Computed values

Sc3Cu2Al7 (C2/m) was studied in r²SCAN, where its density of electronic states g(E) within roughly 0.4 eV on either side of the Fermi level equals 0.386 states/eV per atom.
Within SevenNet-0 (machine-learned potential), a neutral titanium-on-aluminum antisite defect in orthorhombic TiCoAl (Cmcm, no. 63) (36-atom cell, chemical potentials of the pure elements) is found to have a formation energy of 0.8 eV.
monoclinic Ca2MnGe2 (C2/m, no. 12) was studied in GGA-PBEsol, where its lattice constant a equals 10.96 Å, its unit-cell edge length b equals 4.315 Å and its c equals 10.36 Å.
Within GGA-PBEsol, a neutral tin-on-magnesium antisite defect (next to 12 Mg) in hexagonal Mg14YSn (P-6m2, no. 187) (32-atom cell, chemical potentials of the pure elements) is found to have a formation energy of -0.4 eV.
the (110) tetragonal Fe3AlSi2 surface (P4/mmm, no. 123) (3.9 Å slab) was studied in HSE12s, where its total magnetic moment per atom equals 1.4 Bohr magnetons per atom.
monoclinic Li2NbO3 (C2/m, no. 12) was studied in r²SCAN, where its computed min. direct gap equals 1.214 eV.
Substitutional gold on the palladium site (6-fold site) in orthorhombic MgPd3O6 (Cmmm, no. 65) (1/12 substitution) was studied in r²SCAN, where its substitution energy equals 2.1 eV.
Substitutional arsenic on the iridium site (site 1 of 2) in orthorhombic TaIr (Pmma, no. 51) (1/12 substitution) was studied in MS-PBEl, where its density of electronic states g(E) within roughly 0.4 eV on either side of the Fermi level equals 0.710 states/eV per atom.